Calculated properties

Calculations on Mo substituting for Si at the (211) twin boundary in C11b MoSi2 (substituting for Si 0.7 Å from the boundary plane, one antisite atom per 0.85 nm²) with DFT-r2SCAN (remark: not checked against measurements) yield a segregation energy from substitutional solution in the MoSi<sub>2</sub> bulk (negative when the solute is bound) of -2.00 eV. Calculations on Mo substituting for Si at the coincidence interface of tetragonal MoSi2(110) with TiN(001) (one antisite atom per 1.06 nm², 6:12 coincidence of surface cells, 1.7° rotation, TiN strained by 2.7% and -3.8%) with DFT-PBEsol (remark: not checked against measurements; an idealized interface, with no sites tried inside the TiN) yield an E<sub>seg</sub> at the most stable segregation site, relative to a substitutional site in bulk MoSi<sub>2</sub> (negative if bound) of -4.15 eV.